Computed values

Q: What does DFT (PBE) give for TaNbCN in R3m?
A: The DOS within ~0.2 eV of EF is 0.293 states/eV per atom and the average band velocity magnitude at EF is 7.786 10⁵ m/s.

Task: estimate the DFT (r2SCAN) result for Sn₂Ge₃ in Cm (+2.25% biaxial strain in (001), no Poisson relaxation).
Answer: DOS within ~0.2 eV of EF 0.037 states/eV per atom, E_strained − E_unstrained 10.55 meV per atom and avg. in-plane stress (+ = tension) 2.763 GPa

Q: What does WC give for MnCoPtNi in Pmmm?
A: The DOS within ~0.2 eV of EF is 1.099 states/eV per atom, the average band velocity magnitude at EF is 2.574 10⁵ m/s, the spin polarisation of the electronic states near the Fermi level is 34.57 % and the maximum local spin moment is 2.841 Bohr magnetons.

Q: What does DFT (r2SCAN) give for B2 LaHg (+3% biaxial strain in (001), no Poisson relaxation)?
A: The DOS within ~0.2 eV of EF is 1.462 states/eV per atom, the average band velocity magnitude at EF is 2.847 10⁵ m/s, the E_strained − E_unstrained is 18.20 meV per atom and the avg. in-plane stress (+ = tension) is 3.117 GPa.